Calculated properties

When ReMoO$_6$ (space group P6/mmm, hexagonal) is calculated with DFT-r2SCAN, the formation enthalpy is -1.85 eV/atom.
We ran DFT-PBEsol on Pb2ZrTiO6 (space group Amm2) and found that its formation enthalpy is -2.44 eV/atom.
When Ga5Sb4Bi (space group Cm) is calculated with DFT (LDA), the formation enthalpy is -0.11 eV/atom.
We ran vdW-DF-cx on NbW$_4$GeSi$_9$ (space group I4mm, tetragonal) (remark: doubtful: it includes the strain energy of another functional's geometry) and found that its formation enthalpy is -0.35 eV/atom.
When AlNbO$_4$ (space group P$\bar{4}$m2, tetragonal) is calculated with SevenNet-0 (machine-learned potential), the formation enthalpy is -2.55 eV/atom.
When K$_2$TaNbO$_6$ (space group Fm$\bar{3}$m, cubic) is calculated with PW91 (remark: doubtful: it includes the strain energy of another functional's geometry), the formation enthalpy is -2.63 eV/atom.
We ran PBE+SOC on Ga$_4$SeS$_3$ (space group Pm, monoclinic) (remark: doubtful: it includes the strain energy of another functional's geometry) and found that its formation enthalpy is -0.57 eV/atom.
We ran r2SCAN+D4 on BaBiS$_2$F (space group P4/nmm, tetragonal) (remark: doubtful: it includes the strain energy of another functional's geometry) and found that its formation enthalpy is -2.00 eV/atom.
When cubic antiperovskite Mn$_3$ZnC (ferromagnetic) is calculated with LAK (remark: doubtful: it includes the strain energy of another functional's geometry), the formation enthalpy is -0.02 eV/atom.
We ran DFT-PBEsol on Ni$_4$Cu$_5$Sn$_3$ (space group P3m1, trigonal) and found that its formation enthalpy is -0.11 eV/atom.
We ran MACE-MPA-0 (machine-learned potential) on AuGaBi$_2$ (space group P4/mmm, tetragonal) and found that its formation enthalpy is 0.07 eV/atom.
We ran MS2 on GaInN$_2$ (space group Pm, monoclinic) (remark: doubtful: it includes the strain energy of another functional's geometry) and found that its formation enthalpy is 0.11 eV/atom.
When MgZnO$_2$ (space group I4$_1$/amd, tetragonal) is calculated with PBE+D3(BJ), the formation enthalpy is -2.11 eV/atom.
When PtCo2NiSi8 (space group C2/m) is calculated with DFT-PBEsol, the formation enthalpy is -0.55 eV/atom.
We ran MACE-MPA-0 (machine-learned potential) on Mg$_2$Zn$_3$S$_5$ (space group R3m, rhombohedral) and found that its formation enthalpy is -1.04 eV/atom.
When PdAs$_6$H$_{12}$O$_4$ (space group C2/m, monoclinic) is calculated with DFT (LDA) (remark: doubtful: it includes the strain energy of another functional's geometry), the formation enthalpy is -0.32 eV/atom.